Calculated properties

Compound, Space group, Theory, Result
Rb2CdAsH, P2_1/m, r2SCAN+SOC, spin splitting ΔEVB 0.00 meV; k-linear spin-splitting coefficient of the valence band 0.00 eV Å; conduction-electron spin splitting 0.00 meV; spin-splitting parameter α of the conduction band 0.00 eV Å
BaSrPb2Br8, Pmmm, r2SCAN+SOC, spin splitting ΔEVB 0.00 meV; k-linear spin-splitting coefficient of the valence band 0.00 eV Å; conduction-electron spin splitting 0.00 meV; spin-splitting parameter α of the conduction band 0.00 eV Å
Y3ONSe2, C2/m, r2SCAN+SOC, spin splitting ΔEVB 0.00 meV; k-linear spin-splitting coefficient of the valence band 0.00 eV Å; conduction-electron spin splitting 0.00 meV; spin-splitting parameter α of the conduction band 0.00 eV Å
Ca3TaAs3O, Pnma, r2SCAN+SOC, spin splitting ΔEVB 0.00 meV; k-linear spin-splitting coefficient of the valence band 0.00 eV Å; conduction-electron spin splitting 0.00 meV; spin-splitting parameter α of the conduction band 0.00 eV Å
Sr2TiO(AsO4)2, Cc, r2SCAN+SOC, spin splitting ΔEVB 0.00 meV; conduction-electron spin splitting 0.00 meV
NaLaP4O12, P2_1/c, r2SCAN+SOC, spin splitting ΔEVB 0.00 meV; k-linear spin-splitting coefficient of the valence band 0.00 eV Å; conduction-electron spin splitting 0.00 meV; spin-splitting parameter α of the conduction band 0.00 eV Å
CaTiSi2O7, C2, r2SCAN+SOC, spin splitting ΔEVB 0.00 meV; conduction-electron spin splitting 0.00 meV
C6H12N4OS, P-1, r2SCAN+SOC, spin splitting ΔEVB 0.00 meV; k-linear spin-splitting coefficient of the valence band 0.00 eV Å; conduction-electron spin splitting 0.00 meV; spin-splitting parameter α of the conduction band 0.00 eV Å
Cs4TlF5, I4, r2SCAN+SOC, spin splitting ΔEVB 0.00 meV; conduction-electron spin splitting 96 meV
LiZrPdGa, F-43m, r2SCAN+SOC, spin splitting ΔEVB 29 meV; conduction-electron spin splitting 0.00 meV; spin-splitting parameter α of the conduction band 0.06 eV Å
Nb3Sb(PO4)6, R3, r2SCAN+SOC, spin splitting ΔEVB 0.00 meV; conduction-electron spin splitting 0.00 meV
K2SrGeCl6, R3, r2SCAN+SOC, spin splitting ΔEVB 0.00 meV; conduction-electron spin splitting 28 meV; spin-splitting parameter α of the conduction band 0.22 eV Å
LiTl2Rh3F12, R-3m, r2SCAN+SOC, spin splitting ΔEVB 0.00 meV; k-linear spin-splitting coefficient of the valence band 0.00 eV Å; conduction-electron spin splitting 0.00 meV; spin-splitting parameter α of the conduction band 0.00 eV Å
BaPbIn2Br6, R3, r2SCAN+SOC, spin splitting ΔEVB 42 meV; k-linear spin-splitting coefficient of the valence band 0.30 eV Å; conduction-electron spin splitting 34 meV; spin-splitting parameter α of the conduction band 0.28 eV Å
Sr2Sb2S5, P2_1/c, r2SCAN+SOC, spin splitting ΔEVB 0.00 meV; k-linear spin-splitting coefficient of the valence band 0.00 eV Å; conduction-electron spin splitting 0.00 meV; spin-splitting parameter α of the conduction band 0.00 eV Å
GeIrTe, P2_1, r2SCAN+SOC, spin splitting ΔEVB 260 meV; conduction-electron spin splitting 150 meV; spin-splitting parameter α of the conduction band 0.93 eV Å
KSbClF3, Pbca, r2SCAN+SOC, spin splitting ΔEVB 0.00 meV; k-linear spin-splitting coefficient of the valence band 0.00 eV Å; conduction-electron spin splitting 0.00 meV; spin-splitting parameter α of the conduction band 0.00 eV Å
C15H10BrClO2S, P-1, r2SCAN+SOC, spin splitting ΔEVB 0.00 meV; k-linear spin-splitting coefficient of the valence band 0.00 eV Å; conduction-electron spin splitting 0.00 meV; spin-splitting parameter α of the conduction band 0.00 eV Å
CaB3O5(OH), Pna2_1, r2SCAN+SOC, spin splitting ΔEVB 0.00 meV; conduction-electron spin splitting 0.00 meV
KBSe4, C2/c, r2SCAN+SOC, spin splitting ΔEVB 0.00 meV; k-linear spin-splitting coefficient of the valence band 0.00 eV Å; conduction-electron spin splitting 0.00 meV; spin-splitting parameter α of the conduction band 0.00 eV Å
K3BiBr6, P2_1/c, r2SCAN+SOC, spin splitting ΔEVB 0.00 meV; k-linear spin-splitting coefficient of the valence band 0.00 eV Å; conduction-electron spin splitting 0.00 meV; spin-splitting parameter α of the conduction band 0.00 eV Å
C13H13BrN2O2, P2_1, r2SCAN+SOC, spin splitting ΔEVB 0.00 meV; conduction-electron spin splitting 4 meV
LiTl2GaI4, P2/m, r2SCAN+SOC, spin splitting ΔEVB 0.00 meV; k-linear spin-splitting coefficient of the valence band 0.00 eV Å; conduction-electron spin splitting 0.00 meV; spin-splitting parameter α of the conduction band 0.00 eV Å
TlPbGaS3, Cmcm, r2SCAN+SOC, spin splitting ΔEVB 0.00 meV; k-linear spin-splitting coefficient of the valence band 0.00 eV Å; conduction-electron spin splitting 0.00 meV; spin-splitting parameter α of the conduction band 0.00 eV Å
RaPdPoO6, P312, r2SCAN+SOC, spin splitting ΔEVB 92 meV; conduction-electron spin splitting 57 meV
BiSiTe3, R-3, r2SCAN+SOC, spin splitting ΔEVB 0.00 meV; k-linear spin-splitting coefficient of the valence band 0.00 eV Å; conduction-electron spin splitting 0.00 meV; spin-splitting parameter α of the conduction band 0.00 eV Å
Ge2O3, R-3, r2SCAN+SOC, spin splitting ΔEVB 0.00 meV; k-linear spin-splitting coefficient of the valence band 0.00 eV Å; conduction-electron spin splitting 0.00 meV; spin-splitting parameter α of the conduction band 0.00 eV Å
RbKCdO2, I4mm, r2SCAN+SOC, spin splitting ΔEVB 0.00 meV; conduction-electron spin splitting 0.00 meV
C24H30S2Se4, P-1, r2SCAN+SOC, spin splitting ΔEVB 0.00 meV; k-linear spin-splitting coefficient of the valence band 0.00 eV Å; conduction-electron spin splitting 0.00 meV; spin-splitting parameter α of the conduction band 0.00 eV Å
RbCaLaCl6, P-31c, r2SCAN+SOC, spin splitting ΔEVB 0.00 meV; k-linear spin-splitting coefficient of the valence band 0.00 eV Å; conduction-electron spin splitting 0.00 meV; spin-splitting parameter α of the conduction band 0.00 eV Å
Cu4Hf7S16, R3m, r2SCAN+SOC, spin splitting ΔEVB 0.00 meV; conduction-electron spin splitting 0.00 meV
AgSbSO2F6, P2_1/c, r2SCAN+SOC, spin splitting ΔEVB 0.00 meV; k-linear spin-splitting coefficient of the valence band 0.00 eV Å; conduction-electron spin splitting 0.00 meV; spin-splitting parameter α of the conduction band 0.00 eV Å